Formula; Space group; Theory; Theoretical band gap [eV]
α-CsPbI3; Pm-3m; HSE06@PBE; 1.96